r²SCAN shifted to the HSE06 gap run on alpha-aluminium hydride finished: refractive index at long wavelengths = 1.98, electronic permittivity = 3.90, refractive index at 589 nm = 2.03, birefringence at long wavelengths = 0.024, birefringence at 589 nm = 0.028, Abbe number = 27